Calculated properties

crystal & symmetry & system & method & remark & result \\
\hline
USbAsO6 & Cm & sheet, 2 layers & r²SCAN+D3(BJ) & doubtful & electron affinity (EA) 4.3 eV \\
monoclinic GaCuV2 (010) & P21/m, no. 11 & 6.2 Å film & HISS & doubtful: it includes the strain energy of another functional's geometry & surface formation energy 2.1 J m⁻² \\
CsCl-type RhIn & Pm-3m & Cd substituting for Rh, 1 in 16 & optPBE-vdW & - & average DOS within approximately ±0.4 eV of the Fermi level 0.537 states/eV per atom \\
rhombohedral AlInPSb (11-20) & R3m, no. 160 & 4.2 Å film & DFT-LDA & doubtful: it includes the strain energy of another functional's geometry & surface formation energy 0.4 J m⁻² \\